DFT results

compound  space group  method  result
tetragonal Sm₂BiO₂  I4/mmm  r2SCAN+rVV10  resistivity × mean free path (ρλ) 27.1 10⁻¹⁶ Ω m²; best-axis ρλ product 18.1 10⁻¹⁶ Ω m²; current spin polarization P (majority minus minority) 0.00 %
tetragonal WSi2  I4/mmm  r2SCAN meta-GGA  resistivity × mean free path (ρλ) 51.5 10⁻¹⁶ Ω m²; best-axis ρλ product 45.4 10⁻¹⁶ Ω m²; ρ_0λ along the worst transport axis 55.3 10⁻¹⁶ Ω m²; current spin polarization P (majority minus minority) 0.00 %